## Al3B3P4As2 [P3m1]
PET-OMAD-S (machine-learned potential) results
bulk modulus: 99 GPa

## Ta2NbReSe8 [Pmm2]
PET-OMat-S (machine-learned potential) results
remark: doubtful: it includes the strain energy of another functional's geometry
ΔEf: -0.70 eV/atom

## Na2Li2TiS2O2 [C2/m]
TASK results
mh* (harmonic average over directions): 0.591 mₑ

## W2MoVTe8 [P3m1]
r2SCANh results
largest atomic spin magnetic moment: 1.355 μB

## CdCr2VO6 [R3], R3 ordering, 75% unlike pairs
r2SCAN results
spin polarisation in the vicinity of the Fermi level: 100 %
largest atomic spin magnetic moment: 2.564 μB

## PdNS2F6 [Cmmm]
SevenNet-0 (machine-learned potential) results
remark: doubtful: it includes the strain energy of another functional's geometry
ΔEf: -0.86 eV/atom

## AgNCO [Pm]
HSE06+D3 results
energy per atom referenced to the Cmcm atomic arrangement: 64.38 meV/atom

## BaSrCd2 [R3m]
HSEsol results
calculated bandgap: 0.00 eV

## SrAu2 [P6/mmm]
vdW-DF results
ΔEf: -0.86 eV/atom

## KFeF6 [R-3]
MS1 results
remark: doubtful
mh* (harmonic average over directions): 6.230 mₑ

## Mn4CoPtNi4 [P4/m]
PBEsol results
remark: not the ground state
bulk modulus: 180 GPa

## Ti3IrPdIn3 [P-6]
r2SCAN results
V/N: 18.0 Å^3/atom